Simulation summary

Q: What does vdW-DF-cx give for cubic LiGa$_3$ in Pm$\bar{3}$m?
A: The near-Fermi-level density of states (DOS, window half-width ≈ 0.2 eV) is 0.339 states/eV per atom and the Fermi velocity averaged over the Fermi surface is 12.57 10⁵ m/s.